D03 WTa3 was studied in derived from Eliashberg theory (on r2SCAN's linear response, with PBEsol's spin-orbit correction), where its pair-breaking current density in the absence of defects equals 57 MA/cm².
Tc2WNb in Fm-3m (spin-orbit: if heavy) was studied in derived from Eliashberg theory (on r2SCAN's linear response, with PBEsol's spin-orbit correction), where its pair-breaking current density in the absence of defects equals 91 MA/cm².
Within derived from Eliashberg theory (on r2SCAN's linear response, with PBEsol's spin-orbit correction), BiTl in P21/m (spin-orbit: if heavy) is found to have a pair-breaking current density in the absence of defects of 29 MA/cm².
WNb3 in Pmma was studied in derived from Eliashberg theory (on r2SCAN's linear response, with PBEsol's spin-orbit correction), where its pair-breaking current density in the absence of defects equals 130 MA/cm².
Within derived from Eliashberg theory (on r2SCAN's linear response, with PBEsol's spin-orbit correction), HfGe in Cmcm (spin-orbit: if heavy) is found to have a pair-breaking current density in the absence of defects of 0.00 MA/cm².